Calculated properties

Crystal, Symmetry, Case, Method, Result
ZrGa2I6, "R-3, no. 148", -, r2SCAN+rVV10, c_v at 298 K 0.222 kJ/(kg K)
Ga2Sr2SiO7, "P21, no. 4", -, DFT (r2SCAN), largest linear electro-optic coefficient 0.61 pm/V; maximum electro-optic figure of merit n³r 3.17 pm/V; maximum electro-optic figure of merit n³r/ε (ε along the field) 0.34 pm/V
Hg3MgTe4, "Pmn21, no. 31", -, r2SCAN+rVV10 and r2SCAN, longitudinal piezoelectric e constant maximised over direction 0.10 C/m²; highest longitudinal piezoelectric charge constant d 3.3 pC/N; maximum shear piezoelectric response d_shear 7.6 pC/N; hydrostatic charge coefficient d_h (absolute value) 1.5 pC/N; largest longitudinal piezoelectric voltage constant 23.8 mV m/N; max. thickness-mode k² 0.1 %
SnCu2AgF8, "C2/m, no. 12", -, DFT (r2SCAN), V/N 14.1 Å^3/atom
aluminum monoxycarbide, "P-4m2, no. 115", -, DFT (r2SCAN), "k²_max (thickness-shear mode) 1.1 %; maximum effective transverse piezoelectric coefficient e_31,f 0.60 C/m²; energy-harvesting figure of merit FOM_max 3.5 GPa"
NiSrTeO6, "P312, no. 149", 300 K, r2SCAN+U, 50% thermal conductivity accumulation frequency at 100 nm grain size 92 cm⁻¹; 90% thermal conductivity accumulation frequency at 100 nm grain size 249 cm⁻¹
MoTaMg2O6, "R3, no. 146", -, r2SCAN+U, phonon free energy at 50 K 70 meV/atom; phonon free energy at 100 K 69 meV/atom; phonon free energy at 200 K 62 meV/atom; phonon free energy at 298 K 48 meV/atom; phonon free energy at 600 K -31 meV/atom; phonon free energy at 1000 K -190 meV/atom
ScSiTe3, "P-31m, no. 162", 300 K, r2SCAN+rVV10, 50% thermal conductivity accumulation frequency at 100 nm grain size 44 cm⁻¹; 90% thermal conductivity accumulation frequency at 100 nm grain size 81 cm⁻¹